Computed values

According to transition-state theory on RPBE//r2SCAN+rVV10, the etch step (*O)2SiF2 + HF(g) → (*O)SiF3 + *OH (HF breaking the Si-O back bond; once the site has reacted with 2 HF) on bare α-quartz SiO2(0001), closed by siloxane bridges (1.44 nm² cell) (remark: r2SCAN+rVV10 missed its lab check on barriers) has a log base 10 of the number of barrier crossings per second per open site from the gas at 25 °C and 1 Torr of -17.1, a log base 10 of the number of barrier crossings per second per open site from the gas at 250 °C and 1 Torr of -9.1 and a log base 10 of the number of barrier crossings per second per open site from the gas at 600 °C and 1 Torr of -4.7.

According to transition-state theory on rev-vdW-DF2//r2SCAN+rVV10, the etch step Cl2(g) → Cl (on a further Ge) + Cl (on a further Ge), with the surface's Ge-Ge and Ge-Ge parted, and Ge-F formed (the first reaction of Cl2 near the Ge-Ge back bond of (*Ge)GeF3; once the site has reacted with 2 F2) on Ge(111), with one F on each top Ge atom (1.25 nm² cell) (remark: r2SCAN+rVV10 missed its lab check on barriers; an adsorbed atom starts beneath the surface; another bond may react more easily) has a log10 of the rate in s⁻¹ at which a free site reacts over the barrier with the gas at 1 Torr, 25 °C of -6.4, a log10 of the rate in s⁻¹ at which a free site reacts over the barrier with the gas at 1 Torr, 250 °C of -2.6, a log10 of the rate in s⁻¹ at which a free site reacts over the barrier with the gas at 1 Torr, 600 °C of -0.5, a log10 of the first-order rate constant in s⁻¹ for reaction of the adsorbed reactant at 25 °C of 1.5 and a log10 of the first-order rate constant in s⁻¹ for reaction of the adsorbed reactant at 250 °C of 6.2.